When ReSn4Na15O18F2 in P-1, no. 2 is calculated with r2SCAN+rVV10, the energy of formation is -2.0 eV/atom. When Co3Si in Fm-3m, no. 225 is calculated with DFT (r2SCAN), the shear modulus is 102 GPa and the Young's modulus is 266 GPa. When yttrium phosphate in Cmcm, no. 63 is calculated with DFT (r2SCAN), the energy of formation is -3.2 eV/atom. We ran DFT (r2SCAN) on RuAlSr2O6 in Fm-3m, no. 225 and found that its bulk modulus is 186 GPa. When Nb5Ru3Cd8O28 in C2, no. 5 is calculated with DFT (r2SCAN), the largest atomic moment is 1.42 μB, the magnetisation is 0.00 T and the lead of parallel spins over the best other order is -58 meV per magnetic atom. We ran DFT (r2SCAN) on ThCa2Te4 in Cmmm, no. 65 and found that its net moment is 0.0 μB/atom. When Cu5Se3 in P21/c, no. 14 is calculated with r2SCAN+rVV10, the volume is 17 Å³/atom. We ran hybrid DFT (HSE06) on Mn2SiO6 in P42/mnm, no. 136 and found that its net moment is 0.0 μB/atom. When Ta2CoO7 in P-1, no. 2 is calculated with r2SCAN+U+rVV10, the largest atomic moment is 2.95 μB and the magnetisation is 0.00 T. We ran DFT (r2SCAN) on Ru3FeMg3Sb2TeO20 in Cmm2, no. 35 and found that its density is 5.74 g/cm³, its energy above competing phases is 34 meV/atom and its cohesive energy is 4.73 eV/atom. We ran DFT (r2SCAN) on MgSi3 in Cmcm and found that its theoretical band gap is 0.0 eV. We ran DFT (r2SCAN) on BaMn2PN in I4mm and found that its theoretical least direct gap is 0.37 eV. We ran r2SCANh on ordered TiP2Te0.5Se5.5 in P1, no. 1 and found that its theoretical band gap is 1.8 eV. When BiYSr2Se5 in P4/mmm, no. 123 is calculated with DFT (r2SCAN), the energy of formation is -1.5 eV/atom. When SnGaNO4 in Pc, no. 7 is calculated with r2SCAN+rVV10, the volume is 12 Å³/atom. When Mg3Na2F8(1 0 0) in C2/m, no. 12 is calculated with DFT (r2SCAN), the ionization energy is 7.2 eV.